First-principles data

When a (11-20) slab of AlCoLa2O6 (space group R-3) (5.4 Å thin film) is calculated with EV93 (remark: doubtful), the E_vac − E_VBM is 4.51 eV.
We ran DFT-LDA on SrSbO2Cl (space group Cmcm) and found that its bulk modulus K is 63 GPa.
We ran r²SCAN on Au substituting for In (site 2 of 2) in γ-InSe (space group R3m) (25% Au) and found that its total spin moment per cell is 0.000 Bohr magnetons and its largest on-site spin moment is 0.000 Bohr magnetons.
We ran AM05 on a Ca_La⁰ center in RuY2LaCa (space group P4/mmm) (30-atom simulation cell, with respect to the elemental phases) (remark: doubtful: it includes the strain energy of another functional's geometry) and found that its energy of formation is 0.14 eV.
We ran HSE on a (11-20) slab of Ga4CdSb4S (space group R3m) (4.3 Å thin film) and found that its computed bandgap energy is 1.81 eV.
We ran rev-vdW-DF2 on an Ir_Si center in 1T-silicon ditelluride (space group P-3m1) (1 out of 9) and found that its density of states N(E) averaged over approximately E_F ± 0.4 eV is 0.466 states/eV per atom.
We ran r²SCAN+rVV10 on a Si_P center in InNaP (space group C2/m) (1 out of 12) (remark: doubtful) and found that its substitution energy E_sub is 1.70 eV.
When the (10-10) surface of LiTl2TiCl6 (space group R-3) (8.0 Å film) is calculated with GGA-PBEsol, the net magnetic moment μ is 0.10 Bohr magnetons per atom.
When a (100) slab of CrAs2 (chromium diarsenide) (space group C2/m) (11.5 Å thin film) is calculated with GGA-PBEsol (remark: doubtful), the work function φ is 4.62 eV.
We ran BLYP on a V_Ti⁰ center (next to 4 Mo, 4 Ni and 6 Ti) in Ni2MoTi3 (space group P4/mmm) (24-atom simulation cell, with respect to the elemental phases) (remark: doubtful: it includes the strain energy of another functional's geometry) and found that its energy of formation is 1.94 eV.
When Nb2HfSe6 (space group C2/m) is calculated with rev-vdW-DF2 (remark: doubtful: it includes the strain energy of another functional's geometry), the formation energy per atom is -1.02 eV/atom.
When a (110) slab of NiIrScY (space group F-43m) (9.2 Å thin film) is calculated with r²SCAN, the work function φ is 3.45 eV.